Calculated properties

r2SCAN run on amorphous phase of InGaZnO₄ (3 K/ps quench), Ga atom (bonded to 4 O at 1.79 to 1.87 Å), quenched structure 5, no defects (remark: such values missed their lab check; a learned potential made the glass) finished: ⁷¹Ga QCC (C_Q) = 21.7 MHz, asymmetry parameter η of the electric field gradient tensor = 0.55